Computed values

Task: estimate the r2SCAN meta-GGA result for the recoil ejection of H from the surface of H-terminated Si$_{0.5}$Ge$_{0.5}$(100)-(2×1) (one H per dimer atom) (outermost H atom held by 1 H-Ge bond to the surface, recoil direction 50° from the outward normal with random open azimuth, 1.22 nm² cell, 0 K) (remark: Bader's method divides the host's own bonds unreliably).
Answer: mean Bader charge of the Ge bonded to it (before the kick) 0.20 e